{"compound": "amorphous InGaZnO4 of low density (5.53 g/cm³)", "system": "O atom (bonded to 2 In and 1 Ga; 3.96 Å from the defect) at an O vacancy (charge 0; the missing O was bonded to 2 In and 2 Zn; nearest metals In at 1.6 Å, In at 1.9 Å, Zn at 2.4 Å, Zn at 3.1 Å and Ga at 3.6 Å)", "method": "LAK on r²SCAN geometries", "remark": "such values missed their lab check; a learned potential made the glass", "quadrupole coupling C_Q of ¹⁷O [MHz]": 5.64}